Simulation summary

Compound, System, Method, Remark, Result
bare RuAl(110), "C atom (in C5H16NSi2; bonded to 3 H and Si; one of 5 alike) of reacted SiMe3(NHSiMe3) (split into C5H16NSi2 (on Ru) and CH3 (on Ru)), coverage 1.00 per nm²", r2SCAN+rVV10, other products may be lower, bond length C-H 1.09 Å; bond length C-Si 1.87 Å; height above the adsorbate-free surface's top heavy atom 3.5 Å
the aqueous cleavage of the Si-N bond of Si(NH2)3-N(CH3)2 (a cluster model of SiCN) by water, "3 further explicit waters, in pure water, associative path", ωB97M-V/C-PCM//B3LYP-D4, this method missed its lab check; the change with temperature is unreliable; ωB97M-V's Si-N barriers are far below those from measured etch rates, "log10 of the Eyring rate per bond in s⁻¹ (80 °C, in pure water) 1.8; log10 of the Eyring rate per bond in s⁻¹ (160 °C, in pure water) 2.4"
amorphous HfO2 with 6.7 OH per nm², "reaction O-H* + HfCp(NMe2)3 → O-Hf(C5H5)(NMe2)2* + HNMe2 (HfCp(NMe2)3 = (cyclopentadienyl)tris(dimethylamido)hafnium), 1.19 nm² cell, gas at 10 Pa", transition-state theory on rev-vdW-DF2//r2SCAN+rVV10, this method missed its lab check on sticking probabilities; a lower path may exist; includes a rearrangement of the surface; one patch of a glass that a learned potential made, log10 of the rate constant of the reaction from the adsorbed state in s⁻¹ (250 °C) 12.9
the gas-phase reaction YCp3(thf) → YCp3 + THF, thf: tetrahydrofuran, a collision-limit estimate on ωB97M(2)//PBE0-D3(BJ), not checked against measurements, log10 of an upper bound on the high-pressure rate constant in s⁻¹ (200 °C) 11.2; log10 of an upper bound on the high-pressure rate constant in s⁻¹ (300 °C) 12.4